First-principles data

| compound | space group | system | theory | result |
|---|---|---|---|---|
| Mo3Al2C | #213 | (110) surface plane | DFT (LDA) | E_surf 2.44 J/m² |
| La2SnO5 | #62 | - | DFT-r2SCAN | area-averaged γ of the equilibrium crystal shape (ECS) 0.911 J/m²; dominant facet family's share of the equilibrium crystal shape (ECS) area 52 %; flatness of the equilibrium crystal habit 1.2; elongation of the equilibrium morphology 1.22; sphericity (Wulff construction) 0.88; formation energy of a 5 nm nanoparticle -2.910 eV per atom |